Crystal; Case; Method; Remark; Equilibrium defect charge at E_F − E_V = 0, referenced to the 4H-SiC valence band [e]; Stable defect charge in the n-type limit (E_F = E_CBM) of 4H-SiC [e]
C-for-Si substitution in the near-interface region of SiO₂ on polar-oriented 4H-SiC; 5.8 Å into 4H-SiC from interface 1 (Si face, (0001), 4H-SiC/SiO₂), site bonded to 4 C; HISS; "one site in one model; shallow levels aren't counted"; 1; 0.00